Computed values

## Cs2CaCd2S4 (#12)
vdW-DF3-opt1 results
reciprocal of the direction-averaged inverse hole effective mass: 0.807 m_0